Simulation summary

Ga$_2$CoSe$_4$ (I$\bar{4}$2m, tetragonal) was studied in LDA, where its largest single-site spin moment (m$_{max}$) equals 1.911 μ_B.
Within MACE-MPA-0 (machine-learned potential), CoLi$_2$Sr$_2$O$_2$S$_2$ (I4/mmm, tetragonal) (uniaxially strained by -0.75% along [001]) (remark: doubtful: it relaxed to a cell whose proportions differ from the given one's by over 8%) is found to have an E$_{strained}$ − E$_{unstrained}$ of 0.256 meV/atom and a uniaxial tensile stress (negative in compression) of -0.671 GPa.
Within PBEsol, ordered Si$_{0.5}$Ge$_{0.5}$ (P$\bar{6}$m2, hexagonal) (under an applied pressure of 6 GPa) is found to have a calculated smallest direct gap of 0.644 eV.
Within BLYP, ZnNiY$_2$Si$_2$ (Pmm2, orthorhombic) (remark: doubtful: it includes the strain energy of another functional's geometry) is found to have a ΔH$_f$ of -0.66 eV/atom.
Zr2SiPTe2 (P-4m2) was studied in r2SCAN+D3(BJ), where its V/N equals 22.4 Å3/atom.
W$_2$Ta (Cmme, orthorhombic) was studied in PET-OMat-S (machine-learned potential), where its V/N equals 16.8 Å3/atom.
ordered Si$_{0.5}$Sn$_{0.5}$ (P6$_3$mc, hexagonal) was studied in MACE-MPA-0 (machine-learned potential), where its frequency of the lowest Γ-point optical mode (negative values denote imaginary frequencies) equals 34.48 cm-1.
Within MS1, Al$_4$CuTi (Cmmm, orthorhombic) is found to have a V/N of 18.1 Å3/atom.
NiPb$_2$F$_6$ (P$\bar{3}$, trigonal) was studied in SCAN0, where its net magnetization equals 0.22 Bohr magnetons per atom.
Within r2SCAN+rVV10, ordered Hf$_3$Te$_{0.5}$Se$_{1.5}$ (Amm2, orthorhombic) (under biaxial strain of +1% in the (001) plane) is found to have a V/N of 22.4 Å3/atom.
Within PET-OMat-S (machine-learned potential), Nb$_3$TaBC$_3$ (Cm, monoclinic) is found to have a ΔH$_f$ of -0.16 eV/atom.
Ag$_3$Sc$_2$ (I4/mmm, tetragonal) was studied in MS2, where its average DOS within approximately ±0.2 eV of the Fermi level equals 0.612 states/eV per atom.